* gaseous ZnClI, name: chloroiodozinc: ωB97M-V//ωB97X-D3(BJ) Zn 4s weight in the excess-electron MO of the relaxed anion 53 %, I 5p weight in the excess-electron MO of the relaxed anion 18 %, Cl 3p weight in the excess-electron MO of the relaxed anion 10 %, share of the attached electron's orbital in the relaxed anion not accounted for by the isolated atoms' occupied shells 16 %, rms radius of the anion orbital holding the extra electron after geometry relaxation 2.3 angstrom
* amorphous phase of Mo$_5$Si$_3$, from a melt-quench simulation: PBEsol (remark: a learned potential made the glass) mass density ρ 8.05 g/cm³, volume change from the I4/mcm crystal with as many atoms (uncertain by 0.5 points or more) 3.8 %
* InGaZnO$_4$ in the amorphous phase, O atom (of a hydroxyl; neighbours Zn at 2.05 Å (which has 4 O), Zn at 2.09 Å (5 O), In at 2.28 Å (6 O); H at 0.971 Å; 0.97 Å from the defect) at interstitial H (charge +1; as a hydroxyl; nearest metals Zn at 2.3 Å, Zn at 2.3 Å, Zn at 2.5 Å, In at 2.6 Å and Ga at 2.9 Å): HSE06 on r2SCAN geometries (remark: such values missed their lab check; a learned potential made the glass) ¹⁷O C_Q -5.65 MHz, η (EFG) 0.22
* isolated neutral Zn–I atom pair, lowest electronic state found, classical scattering, repulsive part of the potential, vs. center-of-mass energy: scalar-relativistic CCSD(T) (remark: not checked against measurements) momentum-transport cross section for collisions at 100 eV 4.50 Å², momentum-transport cross section for collisions at 300 eV 2.88 Å²
* zinc-blende gallium monoarsenide, Pt$_{\mathrm{Ga}}$, total magnetic moment 2 μB for q = +1 and 3 μB for q = 0: HSE06 (remark: the spin is unsure; such values missed their lab check) 0 K emission peak width (FWHM) for capture of a CBM electron by the +1 charge state 0.10 eV, photoluminescence linewidth at 0 K for recombination of a valence-band hole with the defect in charge state 0 0.09 eV
* amorphous In-Ga oxide (In:Ga = 1:5), O atom (of a hydroxyl; neighbours Ga at 1.91 Å (which has 4 O), Ga at 1.97 Å (5 O); H at 0.999 Å; 1.0 Å from the defect) at interstitial H (charge +1; as a hydroxyl; nearest metals Ga at 2.3 Å, Ga at 2.4 Å, Ga at 2.5 Å, In at 3.1 Å and In at 3.2 Å): HSE06 on r2SCAN geometries (remark: such values missed their lab check; a learned potential made the glass) ¹⁷O C_Q 5.00 MHz, η (EFG) 0.76
* Er-doped wurtzite GaN with Er on 41.7% of cation sites, stress-free, Ga$_{28}$Er$_{20}$N$_{48}$ SQS supercell, one configuration: r2SCAN (remark: the same calculation in HSE06 missed its lab check; 4f levels left out) theoretical VBM–CBM gap (counting any defect levels) 2.2 eV
* α-aluminium oxide [R-3c], C$_{\mathrm{i}}$, charge +3, spin 1/2, about C1 symmetry, nucleus: Al with 6 O at 1.83 to 2.05 Å, 2.36 Å from the atom with the most spin: HSE06 (remark: a lower, rearranged state exists; the isotropic part lacks core polarization) a$_{iso}$(²⁷Al) -11.5 MHz, b(²⁷Al) = (A$_∥$ − A$_{iso}$)/2 0.99 MHz